Simulation summary

Formula  System  Functional  Remark  Result
bare Ru(0001) slab  reaction HfCl4 → HfCl3* + Cl* at a full inhibitor layer of butanal (bound by butanal → C4H7O* + ½ H2; 3.8 per nm²), less one molecule per cell,, 1.57 nm² cell  rev-vdW-DF2//r2SCAN+rVV10  not checked against measurements; the inhibitors move aside, over an unknown barrier  reaction energy to the adsorbed products, relative to the separated reactants -2.36 eV
dissociation of adsorbed HCOOH into adsorbed CHOH and O on Br-precovered Mo(110) (5.3 Br atoms per nm²)  1.12 nm² cell  RPBE//rev-vdW-DF2  not checked against measurements; the layer rearranges into a higher form than its reference, and a lower one may exist; an adsorbed state may be short-lived  ΔrE for separately adsorbed species -0.87 eV